Computed values

Calculations on a Zn atom (with a share of the trapped electrons; neighbours O at 1.96, 2.06 and 2.12 Å; nearest metal Ga at 2.55 Å; 1.65 Å from the defect) at an O vacancy (charge 0; the missing O was bonded to 2 In, 1 Ga and 1 Zn; nearest metals Ga at 1.4 Å, Zn at 1.6 Å, In at 2.5 Å, In at 2.9 Å and Ga at 3.1 Å) in a-InGaZnO4 at a low density of 5.53 g/cm³ with HSE06 on r2SCAN geometries (remark: such values missed their lab check; a learned potential made the glass) yield a quadrupole coupling C_Q of ⁶⁷Zn of 19.2 MHz and a field-gradient asymmetry η of 0.74.
With r2SCAN+rVV10, we obtain for the etch step (*O)2SiF2 + FNO(g) → (*O)SiF3 + *ONO (FNO breaking the Si-O back bond) on fluorine-terminated (0001) surface of α-quartz SiO2 (9.7 F atoms per nm²) (cell area 1.44 nm²) a length of the new Si-F bond in the product of 1.56 Å and a length of the new O-N bond in the product of 1.65 Å.